HSEsol predicts that LuCuS₂ [P6₃mc] has a calculated direct band gap of 3.13 eV, a volumetric mass density of 6.54 g/cc and an E_compound − E_competing phases of -15 meV per atom. HSE06 gives Na₂Cu₄S₃ [P3̄1m] a calculated direct band gap of 0.83 eV. HSE06 predicts that Rb₂LiInF₆ [Fm3̄m] has a calculated direct band gap of 7.84 eV. PBE gives perovskite CaTcO₃ a calculated direct band gap of 0.70 eV. HSE06 gives Mg₃SiSe₄Cl₂ [Pnma] a calculated direct band gap of 3.80 eV. PBE predicts that SrZnSiO₄ [P1] has a calculated direct band gap of 3.55 eV. HSE06 predicts that magnesium hexafluorozirconate [R3̄] has a calculated direct band gap of 9.40 eV. HSE06 gives P₄Se₅S [Cm] a calculated direct band gap of 1.88 eV. PBE gives BiVO4 [P3121] a calculated direct band gap of 2.66 eV. r2SCAN gives Ba₃Nb₂O₈ [R3̄] a calculated direct band gap of 5.44 eV. r²SCAN+rVV10 gives Na₆MgSe₃S [P6₃mc] a calculated direct band gap of 2.78 eV. HSE06 gives Li₂BaS₂ [P3̄m1] a calculated direct band gap of 4.04 eV. HSE06 gives RbYBeF₆ [P2₁/m] a calculated direct band gap of 9.94 eV. HSE06 gives KAg₂TaS₄ [I4̄2m] a calculated direct band gap of 1.79 eV. HSE06 gives Ba(N₃)Cl [P2₁/m] a calculated direct band gap of 5.59 eV, a volumetric mass density of 3.62 g/cc and an E_compound − E_competing phases of 52 meV per atom. HSE06 gives Ba₂Pb [Pnma] a calculated direct band gap of 0.38 eV.